Compound; Space group; Functional; Theoretical band gap [eV]
Rb2NiF4; I4/mmm; r²SCAN; 3.28
delafossite AgTaN2; -; GW (G₀W₀@r²SCAN); 1.43
I2O5; Fdd2; HSE06; 3.75
Sc2Be2C2S; R-3m; HSE06; 1.10
CsRb2KS4; C2; GW (G₀W₀@HSE06); 4.55
AgCr2O7; Cmcm; r²SCAN+U; 0.64
Li10Tl2S7; Pmm2; r²SCAN+rVV10; 0.59
ZrCo5; P6/mmm; PBE; 0.00
Rb2LuCl5; C2; PBE; 5.15
SrThSnTe4; I212121; HSE06; 1.74
TiNi4Si; Cmmm; r²SCAN; 0.00
LiMoS2; P-1; HSE06; 1.62
NaAs2F7; Pmmn; HSE06; 6.23
K3InP2; Ibam; HSE06; 1.63
MnTiO4; Cmmm; r²SCAN+rVV10; 0.93
Fe5Sc3O12; P1; PBE; 0.54
BaCdAu2(CN)6; P1; r²SCAN; 1.63
K3BiF6; R3; HSE06 with spin-orbit coupling; 5.64
KCu2TaSe4; Ama2; HSE06; 2.49
RbYTeS; P-3m1; HSE06; 1.53
Sr2MgIrO6; I4/m; HSE06; 1.55
Cs2NaSbBr6; Fm-3m; r²SCAN+rVV10; 2.75
BiCl3 (bismuth trichloride); R-3; HSE06; 4.07
CaIn2P2; R-3m; HSE06; 1.08